ωB97M-V//ωB97X-D3(BJ) run on gas-phase dissociation Hf(tBu)Cl3⁻ → Hf(tBu)Cl2 + Cl⁻ (remark: not checked against measurements) finished: ΔE_diss(0 K) = 2.62 eV
r2SCAN+rVV10 run on (Zn, W) co-doped rutile TiO2 with 1 Zn and 1 W on Ti sites in 8 formula units, most stable configuration found, cell and ions fully relaxed, Cm symmetry (remark: not checked against measurements; functionals give different space groups) finished: average bond length dav of Ti = 1.943 Å, shortest Ti bond length = 1.815 Å, ECN of Ti = 5.6, greatest distance of any Ti atom from its ideal site = 0.16 Å, average bond length dav of W = 1.902 Å, shortest W bond length = 1.805 Å